Computed values

With r²SCAN+rVV10 shifted to the HSE06 gap, we obtain for Rb2Sc2HfTe6 (C2/m) a theoretical energy difference ΔE (absorption onset minus band gap) of 0.66 eV, a direct absorption onset at α = 10 μm⁻¹ of 1.91 eV, a direct absorption coefficient at 589 nm of 15 per μm and an ideal solar cell efficiency for a 0.5 μm thick absorber with direct absorption only of 14.8 %. With r²SCAN, we obtain for Co6RhIr (P-6m2) an unscreened free-electron (Drude) plasma energy of 5.27 eV, a minimum principal-axis bare plasma energy ħω_p,min of 5.16 eV, a plasmonic quality factor −ε1/ε2 at 633 nm of 0.15, a solar energy absorption of an opaque layer of 33 %, a visible light transmittance of a 10 nm film of 10 % and a spectral width of the hyperbolic regime of 0.00 eV. Calculations on BaAl2Se4 (P4/nbm) with r²SCAN+rVV10 yield a mean net atomic charge of Ba from Bader analysis of 1.51 e, a mean net atomic charge of Al from Bader analysis of 2.23 e and a mean net atomic charge of Se from Bader analysis of -1.50 e. With r²SCAN, we obtain for Ca2ZnZrS5 (Cmc21) an electric field gradient (EFG) Vzz at zinc nuclei of 6.91 ×10²¹ V/m², a zinc electric field gradient (EFG) asymmetry parameter of 0.55, a size of the Zn NMR quadrupolar coupling CQ of 20.4 MHz, a highest nuclear quadrupole resonance frequency of zinc of 5.81 MHz, an electric field gradient (EFG) Vzz at zirconium nuclei of -3.58 ×10²¹ V/m² and a zirconium electric field gradient (EFG) asymmetry parameter of 0.47. Calculations on V4NiGeC2 (P-6m2) with r²SCAN yield a shear modulus of 102 GPa, a modulus of elasticity of 263 GPa, a ν of 0.29, a ρ of 6.62 g/cc, a K of 214 GPa and an elastic anisotropy index Aᵁ of 0.06. With r²SCAN, we obtain for Y2Ag2Zn3 (C2/m) an electric field gradient (EFG) Vzz at yttrium nuclei of 2.07 ×10²¹ V/m², an yttrium electric field gradient (EFG) asymmetry parameter of 0.02, an electric field gradient (EFG) Vzz at silver nuclei of 7.28 ×10²¹ V/m² and a silver electric field gradient (EFG) asymmetry parameter of 0.66. Calculations on Ba2In3Ge (Pmm2) with r²SCAN yield a L* value of 72, a redness (a*) of 8, a b* of -2 and a metric chroma C*ab of 8. Calculations on Sc3Hf2Zn3 (Immm) with r²SCAN yield a number of electrons in occupied 3d states per Sc atom of 2.1, a Sc 3d-band center vs. EF (occupied states) of -1.53 eV, a number of electrons in occupied 5d states per Hf atom of 3.3, a Hf 5d-band center vs. EF (occupied states) of -1.67 eV, a number of electrons in occupied 3d states per Zn atom of 9.9 and a Zn 3d-band center vs. EF (occupied states) of -7.30 eV. With HSE06, we obtain for Sc3IrO7 (C2221) a theoretical Eg (direct) of 1.61 eV. Calculations on La5Sn4 (C2/m) with r²SCAN yield a plasma energy of 1.93 eV, a root mean square (RMS) electron velocity on the Fermi surface of 2.88 ×10⁵ m/s, a ρλ of 41.0 ×10⁻¹⁶ Ω m², a minimum plasma frequency of 1.34 eV, a maximum Drude plasma frequency of 2.35 eV and a ρλ along the most favorable axis of 27.8 ×10⁻¹⁶ Ω m². With r²SCAN+rVV10, we obtain for Rb3K2TlCl6 (C2/m) an effective electron mass in the b direction of 0.48 m0, an electron effective mass along the c axis of 0.72 m0 and an electron effective mass perpendicular to the bc plane of 16 m0. With r²SCAN shifted to the HSE06 gap, we obtain for NaLi6BiO6 (R-3m) a long-wavelength refractive index of 1.83, a high-frequency dielectric constant ε∞ of 3.33, an index of refraction n for 589 nm light of 1.88, a Δn(λ → ∞) of 0.024, a double refraction for 589 nm light of 0.018 and a νd of 19. With r²SCAN+U, we obtain for Y2MnO4(AsO4) (I-4m2) a maximum sphere-projected spin moment of 1.53 μB. With r²SCAN, we obtain for LaCu9Zn2 (I41/amd) an interband ε2 at 3 eV of 11 and an interband ε2 at 5 eV of 5.1. With r²SCAN, we obtain for V2NiSi (P4/mmm) a ρ × λ (worst axis) of 24.9 ×10⁻¹⁶ Ω m². Calculations on NaLi2ScBr6 (C2) with r²SCAN+rVV10 yield a distance to the convex hull of 4 meV/atom, a cohesion energy of 3.58 eV per atom and a ρ of 3.56 g/cc. Calculations on Ca2Pt2Al (C2/c) with r²SCAN yield an elastic constant C11 of 153 GPa, an elastic constant C12 of 59.7 GPa, an elastic constant C13 of 66.1 GPa, an elastic constant C22 of 115 GPa, an elastic constant C23 of 53.2 GPa and an elastic constant C33 of 141 GPa. With r²SCAN, we obtain for Bi2Cu(SeO3)4 (P21/c) an elastic constant C46 of -3.0 GPa. With r²SCAN+U+rVV10, we obtain for NaTlCo2Cl6 (C2/c) a mean net atomic charge of Na from Bader analysis of 0.89 e, a mean net atomic charge of Tl from Bader analysis of 0.77 e, a mean net atomic charge of Co from Bader analysis of 1.22 e and a mean net atomic charge of Cl from Bader analysis of -0.69 e. With HSE06, we obtain for BiH4Cl (P21/m) a theoretical Eg (direct) of 0.84 eV and a theoretical band gap with SOC of 0.00 eV. Calculations on KTlOsCl6 (C2) with HSE06 yield a theoretical Eg (direct) of 1.58 eV. With r²SCAN+rVV10, we obtain for CsTaI6 (C2/c) an a-axis hole effective mass of 0.43 m0, an effective mass of holes in the b direction of 1.9 m0 and an out-of-plane hole effective mass (⊥ ab) of 18 m0. Calculations on VRhPd (Cmcm) with r²SCAN yield a plasma energy of 3.76 eV, a root mean square (RMS) electron velocity on the Fermi surface of 3.31 ×10⁵ m/s, a ρλ of 12.6 ×10⁻¹⁶ Ω m², a minimum plasma frequency of 2.05 eV, a maximum Drude plasma frequency of 5.55 eV and a ρλ along the most favorable axis of 6.09 ×10⁻¹⁶ Ω m². Calculations on MgFeGe2O6 (P21/c) with r²SCAN+U yield a theoretical energy gap of 1.39 eV.